First-principles data

DFT (r2SCAN) gives the (001) surface of Zn3(BO3)2 in P-1 (ending in O over ZnB) a filled surface states above valence top of 0.33 eV and a tensile surface stress averaged over directions of -1.1 N/m.
DFT (r2SCAN) gives the (100) surface plane of low cristobalite (silica) (outermost layer O, subsurface Si) a filled surface states above valence top of 2.37 eV, an empty surface states below conduction bottom of 0.75 eV and a tensile surface stress averaged over directions of 0.0 N/m.
r²SCAN+U predicts that a (10-11)-oriented 2H delafossite cuprous chromite surface (outermost layer half a layer of Cr, subsurface O) has a filled surface states above valence top of 0.21 eV, an empty surface states below conduction bottom of 0.99 eV and a tensile surface stress averaged over directions of 0.1 N/m.
DFT (r2SCAN) predicts that the (110) surface of LaTaO4 in C2/c (ending in LaO over O) has a filled surface states above valence top of 0.10 eV, an empty surface states below conduction bottom of 0.22 eV and a tensile surface stress averaged over directions of 2.0 N/m.